Simulation summary

MoSeS (C2/m) was studied in PBE+D3(BJ), where its shortest bond length from Mo to its first coordination sphere equals 2.394 angstrom and its maximum first-shell Mo–neighbour separation r_max equals 2.532 angstrom. SnGe3Si2N8 (Pm) was studied in PBE, where its a-axis lattice constant equals 8.036 angstrom, its b equals 3.100 angstrom, its lattice constant c equals 8.134 angstrom, its D_calc equals 4.734 g/cc, its mean distance to the closest neighbouring atom equals 1.802 angstrom and its angle between the a and c axes of the conventional cell equals 119.1 deg. Within EAM (force field), Fe3Ni4 intermetallic (C2/m) (-1% biaxial strain in the (100) plane) is found to have an E_strained − E_unstrained of 2.744 meV atom⁻¹ and a ⟨σ∥⟩ (tension positive) of -4.257 GPa. K2CaH2Br2 (P4/mmm) was studied in MACE-MPA-0+D3(BJ) (machine-learned potential), where its cell volume per atom equals 27.4 A^3/atom. ZrCo6Ge3Si3 (P-6m2) was studied in PBEsol, where its average DOS within approximately ±0.4 eV of the Fermi level equals 0.679 states/eV per atom. Within PBEsol, the barium titanium tin oxide Ba3Ti2SnO9 (Cmmm) (+1.5% biaxial strain in the (010) plane) is found to have an E_strained − E_unstrained of 5.914 meV atom⁻¹ and a ⟨σ∥⟩ (tension positive) of 5.001 GPa. Within r2SCAN, TaAl5 (R-3c) (+0.75% uniaxial strain along [0001]) is found to have a calculated energy gap of 0.00 eV. the strontium titanium tin oxide Sr2TiSnO6 (I4/m) (-0.5% biaxial strain in the (001) plane) was studied in PET-MAD-S 1.6 (machine-learned potential), where its cell volume per atom equals 12.5 A^3/atom.